Calculated properties

| compound | symmetry | system | theory | remark | result |
|---|---|---|---|---|---|
| the reaction CH3O* → HCHO* + H* on Si-terminated CoSi2(111) | - | - | rev-vdW-DF2 | this method missed its lab check | activation barrier from the adsorbed reactant 1.13 eV |
| reaction Al(CH3)3* → Al(CH3)2* + CH3* on Al-terminated RuAl(100) precovered with 2.5 acac per nm² | - | 1.61 nm² cell, acac: acetylacetonate | r²SCAN+rVV10//rev-vdW-DF2 | the same calculation in rev-vdW-DF2 missed its lab check on clean surfaces' barriers; it binds differently on the clean surface; the clean surface's cell may differ in width | energy of the transition state less that on the clean surface, both relative to the gas 0.43 eV |
| wurtzite AlN alloyed with Ca and Ge at 16.7% and 16.7% of the cation sites, respectively | - | stress-free, one quasi-random Al32Ca8Ge8N48 cell, single domain | LDA | not checked against measurements | elastic constant C11 298 GPa; elastic constant C12 129 GPa; elastic constant C13 106 GPa; elastic constant C33 286 GPa; elastic constant C44 84 GPa |
| gas-phase reaction YCp2Et → YCp2 + Et | - | - | a collision-limit estimate on CCSD(T)//PBE0-D3(BJ) | not checked against measurements; the program warned about an electronic state | log10 of an upper bound on the high-pressure rate constant in s⁻¹ (200 °C) -11.3; log10 of an upper bound on the high-pressure rate constant in s⁻¹ (300 °C) -6.0; log10 of an upper bound on the high-pressure rate constant in s⁻¹ (400 °C) -2.2 |
| decomposition of chemisorbed or physisorbed N₂H₄ to surface-bound NH₂NH and H on Hf/N-terminated HfN(100) | - | - | r²SCAN+rVV10//rev-vdW-DF2 | not checked against measurements; the program warned about an electronic state | reaction energy (each species adsorbed separately) -1.02 eV |
| elementary step cyclo[C(C(C)(CH₃))CHCC(CH₂)CHCH]* -> cyclo[C(C(C)(CH₃))CCC(CH₂)CHCH]* + H* on the Ru(0001) surface | - | - | r²SCAN+rVV10//rev-vdW-DF2 | the same calculation in rev-vdW-DF2 missed its lab check | activation barrier from the adsorbed reactant 0.99 eV |
| gas-phase protolysis Ru(C2H5)Cp(CO)2 + HN(CH3)2 → Ru(N(CH3)2)Cp(CO)2 + C2H6 | - | - | PW6B95-D3(BJ)//ωB97X-D3(BJ) | the same calculation in ωB97M-V missed its lab check on activation energies | activation enthalpy at 298 K (from separated reactants, singlet path) 220.2 kJ/mol |
| methylated amorphous SiO₂ with 2.8 Si-CH₃/nm² and 1.4 OH/nm² (model of SiOCH) | - | reaction O-H* + MoO2Cl2 → O-MoO2Cl* + HCl at a full inhibitor layer of bis(dimethylamino)dimethylsilane (bound by SiMe2(NMe2)2 + H* → SiC4H12N* + C2H7N; 0.7 per nm²), 1.45 nm² cell, gas at 10 Pa | transition-state theory on r²SCAN+rVV10 | not checked against measurements; one patch of a glass that a learned potential made; the slab may have a lower form; with estimated vibrations | log10 of the net rate per site in s⁻¹, ignoring competing reactions (250 °C) -5.9; log10 of the net rate per site in s⁻¹, ignoring competing reactions (400 °C) -4.6; log10 of the net rate per site in s⁻¹, ignoring competing reactions (550 °C) -3.8 |
| the gas-phase ion-pair formation e⁻ + In(iPr)2 → In(iPr)⁺ + iPr⁻ + e⁻ | - | - | B2GP-PLYP-D3(BJ)//ωB97X-D3(BJ) | not checked against measurements | thermochemical threshold energy at 0 K 7.62 eV |
| o-hafnium(IV) oxide | Pca2₁ | point defect Na_{Hf}, with the pure elements as reservoirs | r²SCAN with HSE06 band edges | not checked against measurements | formation energy with Fermi level in mid gap 6.59 eV; most stable charge with Fermi level in mid gap -3 e |
| gaseous Au(NH3) | - | name: amminegold | binary-encounter-Bethe (BEB) theory on Hartree-Fock orbitals with an ωB97M-V threshold | not checked against measurements; Hartree-Fock's electronic state may differ from DFT's | peak total electron-impact ionization cross section 9.96 Å²; electron energy at the peak of the ionization cross section 71 eV |
| AlRe₂ | I4/mmm | 0.2 at.% excess Al | PBEsol + transition-state theory with an assumed prefactor | the same calculation in r2SCAN missed its lab check on diffusion in compounds; the path's top is no true saddle, so the barrier is a little low; a lower path may exist | Arrhenius activation energy at 300 °C of the net-transport (not tracer) diffusivity of whole formula units (in the basal plane) 4.31 eV; log10 of the net-transport (not tracer) diffusivity of whole formula units in cm²/s at 100 °C (in the basal plane) -60.3; log10 of the net-transport (not tracer) diffusivity of whole formula units in cm²/s at 300 °C (in the basal plane) -40.0; log10 of the net-transport (not tracer) diffusivity of whole formula units in cm²/s at 400 °C (in the basal plane) -34.3 |
| InGaZnO₄ quenched into the amorphous state at 3 K ps⁻¹ | - | Zn atom (bonded to 4 O; 3.22 Å from the defect) at an O vacancy holding one H (charge -1; as H on metal; the missing O was bonded to 2 In and 1 Ga; nearest metals Ga at 1.5 Å, In at 1.8 Å, In at 2.3 Å, Zn at 3.1 Å and Zn at 3.2 Å) | r2SCAN | such values missed their lab check; a learned potential made the glass; it may ionize in a larger cell; metals trap two of the electrons, and in HSE06 such forms are almost never as stable as charge +1 | quadrupole coupling C_Q of ⁶⁷Zn 43.0 MHz; field-gradient asymmetry η 0.50 |
| clean Ru(0001) vs. methylated amorphous SiO₂ as a proxy for SiOCH, with Si-CH₃ and OH densities of 2.8 and 1.4 nm⁻² | - | initial uptake of bis(ethylcyclopentadienyl)ruthenium after the inhibitor butylamine (100 Pa; a full layer wherever it stays), precursor at 10 Pa | transition-state theory on rev-vdW-DF2//r²SCAN+rVV10 (no better than guessing on published processes) | this method missed its lab check on sticking probabilities; first steps on ideal surfaces, not a film's selectivity; one patch of a glass that a learned potential made; the slab may have a lower form; this approach missed its lab check on selectivity; uptake on Ru(0001) is rough; uptake on SiOCH may be too high | log10 of the uptake rate on Ru(0001) over that on SiOCH (250 °C) 10.7; log10 of the uptake rate on Ru(0001) over that on SiOCH (350 °C) 8.3 |
| SnSc₃B | Pm3̄m | r2SCAN structure | r2SCAN | - | ballistic conductance per area (across the (001) plane) 0.125 ×10¹⁵ S/m²; ballistic conductance per area (across the (110) plane) 0.124 ×10¹⁵ S/m²; ballistic conductance per area (across the (111) plane) 0.128 ×10¹⁵ S/m² |
| bare monoclinic WO3(001) | - | surface W atom (bonded to 6 O; 1.7 Å below the surface's top heavy atom; one of 4 alike) | r²SCAN+rVV10 | - | shortest bond length W-O 1.69 Å; longest bond length W-O 2.33 Å |